First-principles data

We ran ωB97M-V/C-PCM//B3LYP-D4 with no outer waters on the aqueous equilibrium [In(C5H7O2)(H2O)4]²⁺ + C5H7O2⁻ ⇌ [In(C5H7O2)2(H2O)2]⁺ + 2 H2O (ligand, in any protonation state: acetylacetonate) (remark: the same calculation in ωB97M-V/SMD missed its lab check; a structure keeps a stray imaginary mode) and found that its log10 of the binding constant at 25 °C is 25.5.
When the reaction [GeCl(H2O)2]⁺ + Cl⁻ ⇌ [GeCl2(H2O)] + H2O in aqueous solution is calculated with r2SCAN-D4/SMD//B3LYP-D4 with no outer waters (remark: the same calculation in ωB97M-V/SMD missed its lab check; the method's mean absolute error on like measurements is 10.1 log units), the log10 of the binding constant at 25 °C is 13.4.
When the reaction [Ce(H2O)8]³⁺ + H2P2O7²⁻ ⇌ [Ce(H2P2O7)(H2O)7]⁺ + H2O in aqueous solution (ligand, in any protonation state: pyrophosphate) is calculated with ωB97M-V/SMD//B3LYP-D4 with no outer waters (remark: this method missed its lab check; the method's mean absolute error on like measurements is 9.3 log units), the log10 of the binding constant at 25 °C is 14.3 and the standard Gibbs energy of reaction at 25 °C is -81.6 kJ/mol.
We ran PBE0-D3(BJ)/SMD//B3LYP-D4 with no outer waters on the aqueous equilibrium [HfCl2(H2O)5]²⁺ + Cl⁻ ⇌ [HfCl3(H2O)4]⁺ + H2O (remark: the same calculation in ωB97M-V/SMD missed its lab check; the method's mean absolute error on like measurements is 10.0 log units) and found that its log10 of the binding constant at 25 °C is 10.6.
When the aqueous equilibrium [Bi(NH3)3(H2O)5]³⁺ + NH3 ⇌ [Bi(NH3)4(H2O)4]³⁺ + H2O is calculated with ωB97M-V/SMD//B3LYP-D4 with 12 explicit outer waters plus a DLPNO-CCSD(T) correction found without them (remark: the same calculation in ωB97M-V/SMD missed its lab check; the method's mean absolute error on like measurements is 2.3 log units), the log10 of the binding constant at 25 °C is 4.8.
We ran r2SCAN-D4/SMD//B3LYP-D4 with 12 explicit outer waters on the aqueous-phase equilibrium with reactants [Cu(H2O)4]⁺ + C10H8N2 and products [Cu(C10H8N2)(H2O)2]⁺ + 2 H2O (ligand, in any protonation state: 2,2′-bipyridine) (remark: the same calculation in ωB97M-V/SMD missed its lab check; the method's mean absolute error on like measurements is 2.9 log units) and found that its log10 of the binding constant at 25 °C is 12.0.
When the aqueous equilibrium [Fe(H2O)6]³⁺ + C6H15NO3 ⇌ [Fe(C6H15NO3)(H2O)5]³⁺ + H2O (ligand, in any protonation state: triethanolamine) is calculated with PBE0-D3(BJ)/SMD//B3LYP-D4 with 12 explicit outer waters (remark: the same calculation in ωB97M-V/SMD missed its lab check; the method's mean absolute error on like measurements is 3.3 log units), the log10 of the binding constant at 25 °C is 8.0.
We ran ωB97M-V/SMD//B3LYP-D4 with no outer waters on the aqueous equilibrium [Ga(H2O)6]³⁺ + C6H18N4 ⇌ [Ga(C6H19N4)(OH)(H2O)2]³⁺ + 3 H2O (ligand, in any protonation state: triethylenetetramine) (remark: this method missed its lab check; the method's mean absolute error on like measurements is 9.3 log units) and found that its log10 of the binding constant at 25 °C is 35.4 and its standard Gibbs energy of reaction at 25 °C is -202.3 kJ/mol.
When the aqueous-phase reaction [Pt(C2H7NO)(H2O)2]²⁺ + C2H7NO → [Pt(C2H7NO)2]²⁺ + 2 H2O (ligand, in any protonation state: ethanolamine) is calculated with PBE0-D3(BJ)/SMD//B3LYP-D4 with 12 explicit outer waters (remark: the same calculation in ωB97M-V/SMD missed its lab check; the method's mean absolute error on like measurements is 3.3 log units), the log10 of the binding constant at 25 °C is 12.0.
When the aqueous-phase reaction [Pd(C2H7NO)(H2O)2]²⁺ + C2H7NO → [Pd(C2H7NO)2]²⁺ + 2 H2O (ligand, in any protonation state: ethanolamine) is calculated with ωB97M-V/SMD//B3LYP-D4 with no outer waters (remark: this method missed its lab check; the method's mean absolute error on like measurements is 9.3 log units), the log10 of the binding constant at 25 °C is 14.6 and the standard Gibbs energy of reaction at 25 °C is -83.6 kJ/mol.
We ran r2SCAN-D4/SMD//B3LYP-D4 with 12 explicit outer waters on [Ga(H2O)6]^3+ + C5H7NO4^2- = [Ga(C5H7NO4)(H2O)3]^+ + 3 H2O (aqueous) (ligand, in any protonation state: L-glutamate) (remark: the same calculation in ωB97M-V/SMD missed its lab check; the method's mean absolute error on like measurements is 2.9 log units) and found that its log10 of the binding constant at 25 °C is 10.9.
We ran PBE0-D3(BJ)/SMD//B3LYP-D4 with 12 explicit outer waters on [Mn(H2O)6]^3+ + C3H2O4^2- = [Mn(C3H2O4)(H2O)4]^+ + 2 H2O (aqueous) (ligand, in any protonation state: malonate) (remark: the same calculation in ωB97M-V/SMD missed its lab check; the method's mean absolute error on like measurements is 3.3 log units; a structure keeps a stray imaginary mode) and found that its log10 of the binding constant at 25 °C is 14.8.
We ran PBE0-D3(BJ)/SMD//B3LYP-D4 with no outer waters on the displacement of 2 H2O from [Ce(SO4)(H2O)7]²⁺(aq) by SO4²⁻(aq) to form [Ce(SO4)2(H2O)5](aq) (ligand, in any protonation state: sulfate) (remark: the same calculation in ωB97M-V/SMD missed its lab check; the method's mean absolute error on like measurements is 10.0 log units) and found that its log10 of the binding constant at 25 °C is 18.0.
We ran ωB97M-V/C-PCM//B3LYP-D4 with no outer waters on the ligand substitution [Al(H2O)6]³⁺ + C9H6NO⁻ → [Al(C9H6NO)(H2O)4]²⁺ + 2 H2O in water (ligand, in any protonation state: 8-hydroxyquinolinate) (remark: the same calculation in ωB97M-V/SMD missed its lab check) and found that its log10 of the binding constant at 25 °C is 33.0.
When the aqueous equilibrium [Y(H2O)8]³⁺ + C2H6O7P2²⁻ ⇌ [Y(C2H6O7P2)(H2O)6]⁺ + 2 H2O (ligand, in any protonation state: 1-hydroxyethane-1,1-diphosphonate) is calculated with ωB97M-V/SMD//B3LYP-D4 with 12 explicit outer waters (remark: this method missed its lab check; the method's mean absolute error on like measurements is 2.5 log units), the log10 of the binding constant at 25 °C is 8.2 and the standard Gibbs energy of reaction at 25 °C is -46.7 kJ/mol.
When the complex formation equilibrium [Co(C2H8N2)(H2O)4]³⁺ + C2H8N2 ⇄ [Co(C2H8N2)2(H2O)2]³⁺ + 2 H2O in aqueous medium (ligand, in any protonation state: ethylenediamine) is calculated with ωB97M-V/SMD//B3LYP-D4 with no outer waters (remark: this method missed its lab check; the method's mean absolute error on like measurements is 9.3 log units), the log10 of the binding constant at 25 °C is 24.4 and the standard Gibbs energy of reaction at 25 °C is -139.1 kJ/mol.